Simulation summary

compound  system  theory  remark  result
Sn incorporated on the Si sublattice where Si-terminated CoSi2(111) meets Ru(0001) in a coincidence lattice  most open Si site substituted, 1 solute/0.86 nm², supercell of 7:13 surface cells, relative rotation 5.2°, strain in Ru 2% and 2%  r2SCAN  not checked against measurements; an idealized interface, with no sites tried inside the Ru  E_seg vs. substitutional solute in bulk CoSi2 (E_seg < 0: segregation favored) -0.48 eV
Ru_Co at the Si-terminated CoSi2(111)/Ta-terminated WC-type TaN(0001) coincidence interface  one solute per 0.86 nm² of interface, lattice-matched at 7:12 surface cells with a 10.9° twist, mismatch strain of -2.2% and -2.2% taken up by TaN  PBEsol  not checked against measurements; an idealized interface, with no sites tried inside the TaN  min E_seg vs. substitutional solute in bulk CoSi2 (E_seg < 0: segregation favored) -1.02 eV